- ZnTe [F-43m], interstitial Mo: r2SCAN+rVV10 (remark: this charge state isn't settled) r<sub>min</sub>(Mo–Zn), charge state q = +2 2.70 Å